First-principles data

crystal  space group  case  method  remark  surface formation energy [J/m2]
ZrPd₇As₂  I4/mmm, no. 139  (100) face, 4.0 Å thick film  HSE06 hybrid DFT  doubtful: it includes the strain energy of another functional's geometry  1.25
Ti₆WAl₅  Cmmm, no. 65  (010) face, 18.5 Å thick film  vdW-DF2  doubtful: it includes the strain energy of another functional's geometry  1.48
LaPdSb₂  P4/nmm, no. 129  (100) face, 4.5 Å thick film  PET-OMAD-S (machine-learned potential)  -  0.73
PdPtSb₂  P3̄m1, no. 164  (101̄0) face, 3.6 Å thick film  rev-vdW-DF2  doubtful: it includes the strain energy of another functional's geometry  0.81